First-principles data

When Vac<sub>Mg</sub>[0] (site 2 of 2) in Mg2 N4 Si1 Sn1 [I-4] (40-atom cell, from the pure elements) is calculated with DFT (PBE), the defect formation enthalpy ΔH<sub>f</sub> is 5.81 eV.
We ran SevenNet-0 (machine-learned potential) on Vac<sub>Bi</sub>[0] in Bi1 Ge1 Sb1 Te4 [R3m] (28-atom cell, from the pure elements) (remark: doubtful: it includes the strain energy of another functional's geometry) and found that its defect formation enthalpy ΔH<sub>f</sub> is 1.16 eV.